First-principles data

fluorinated anatase TiO2(101), with 5.2 terminal F and 5.2 bridging F per nm², Cl atom (in Cl2MoO2; bonded to Mo; one of 2 alike) of reacted MoO2Cl2 (turned into Cl2FMoO2 (with F from the slab, on F and Ti)), coverage 0.86 per nm² by r2SCAN on r2SCAN+rVV10 geometries (remark: other products may be lower) → Bader effective charge of chlorine in the ground state -0.39 e, final-state partial charge on Cl from Bader analysis, including the charge of the core hole 0.14 e, Bader electrons gained by the adsorbate upon core-hole creation (overestimates the charge transfer) 0.25, range of initial-state Cl 2p3/2 core-level shifts among like atoms (max − min) 0.10 eV
IrO2 in P42/mnm, #136, chlorine in an interstitial position (Cl_{i}), competing low-energy geometry, Cl_O plus the kicked-out O in an off-lattice position, Cl coordination: 3 Ir + 5 O, d(Cl–nearest ideal O site) = 0.38 Å by r2SCAN meta-GGA → q_Bader(Cl) -0.27 e, QTAIM atomic basin volume of Cl 14.7 Å^3
Si0.5Ge0.5(100)-p(2×2) (clean, asymmetric-dimer model), Cl atom (in Cl3Ti; bonded to Ti) of reacted TiCl4 (split into Cl3Ti (on Ge and Si) and Cl (on Si)), at a coverage of 0.82/nm² by r2SCAN on r2SCAN+rVV10 geometries (remark: one random arrangement of the alloy; other products may be lower) → Bader effective charge of chlorine in the ground state -0.52 e
Ir(111), with a quarter layer of O in fcc hollows (2×2), Cl atom (in Cl2Ga; bonded to Ga, and to Ir of the surface) of reacted GaCl3 (split into Cl2Ga (on Ir) and Cl (on Ir)), coverage 0.98 per nm² by r2SCAN on r2SCAN+rVV10 geometries (remark: other products may be lower) → Bader effective charge of chlorine in the ground state -0.45 e, final-state partial charge on Cl from Bader analysis, including the charge of the core hole 0.04 e, Bader electrons gained by the adsorbate upon core-hole creation (overestimates the charge transfer) 0.64
β-Si3N4(0001) surface with 6.0 OH and 6.0 NH groups per nm², Cl atom (bonded to B; one of 2 alike) of intact adsorbed BCl3, at a coverage of 0.67/nm² by r2SCAN on r2SCAN+rVV10 geometries (remark: the surface is metastable, as it has a lower form; a bond of the surface opens) → Bader effective charge of chlorine in the ground state -0.72 e, final-state partial charge on Cl from Bader analysis, including the charge of the core hole 0.04 e, Bader electrons gained by the adsorbate upon core-hole creation (overestimates the charge transfer) 0.12, range of initial-state Cl 2p3/2 core-level shifts among like atoms (max − min) 0.16 eV
Pd2Si in P-62m, #189, interstitial chlorine diffusion, on the way Cl takes a site of Pd and pushes that atom out, at the highest saddle for diffusion in three dimensions, Cl next to 1 Si and 4 Pd, host Si/Pd displaced off the lattice sites by r2SCAN meta-GGA → q_Bader(Cl) -0.66 e, QTAIM atomic basin volume of Cl 17.0 Å^3
clean silicon (111) surface with its 2×2 adatom–rest-atom reconstruction, Cl atom (bonded to Si of the surface) of reacted ZrCl4 (split into Cl3Zr (on Si) and Cl (on Si)), at a coverage of 0.65/nm² by r2SCAN on r2SCAN+rVV10 geometries (remark: the real surface's full reconstruction is left out; other products may be lower) → Bader effective charge of chlorine in the ground state -0.76 e, final-state partial charge on Cl from Bader analysis, including the charge of the core hole -0.04 e, Bader electrons gained by the adsorbate upon core-hole creation (overestimates the charge transfer) 0.22
hydroxylated (0001) surface of hexagonal La2O3 with 10.0 OH groups per nm², Cl atom (in AlCl2; bonded to Al; accepting an H bond from O; one of 2 alike) of the adsorbed product of the step O-H* + AlCl3 → O-AlCl2* + HCl, at a coverage of 0.83/nm² by r2SCAN on r2SCAN+rVV10 geometries (remark: one of several forms of this termination; the surface is metastable, as it has a lower form; the product may have lower forms; a little less sure, as it converged slowly) → final-state partial charge on Cl from Bader analysis, including the charge of the core hole 0.01 e, Bader electrons gained by the adsorbate upon core-hole creation (overestimates the charge transfer) 0.14
hydroxylated α-Al2O3(0001) surface with 15.3 bridging OH groups per nm², Cl atom (in Cl2OV; bonded to V; accepting an H bond from O; Cl-V 2.24 Å) of the adsorbed product of the step O-H* + VOCl3 → O-VOCl2* + HCl, at a coverage of 0.73/nm² by r2SCAN on r2SCAN+rVV10 geometries (remark: the product may have lower forms) → Bader effective charge of chlorine in the ground state -0.56 e, final-state partial charge on Cl from Bader analysis, including the charge of the core hole 0.08 e, Bader electrons gained by the adsorbate upon core-hole creation (overestimates the charge transfer) 0.26
Ta2C in P-3m1, Cl trapped at a vacancy of Ta, Cl next to 3 Ta and 3 C by r2SCAN meta-GGA → q_Bader(Cl) -0.82 e, QTAIM atomic basin volume of Cl 16.9 Å^3